formula	space group	system	method	result
Mg7Zn	P-6m2	-0.5% uniaxial strain along [1-100]	GGA-PBEsol	average strain perpendicular to the loading direction 0.112 %
Hf2NbS3Te3	P3m1	-1% biaxial strain in the (0001) plane	r2SCAN+D3(BJ)	strain along the (0001) plane normal 0.476 %
PtF2	Pa-3	-	GGA-PBEsol	formation enthalpy -0.56 eV atom⁻¹
Li6Bi2SC4O16	Fd-3	-	MACE-MPA-0 (machine-learned potential)	formation enthalpy -1.72 eV atom⁻¹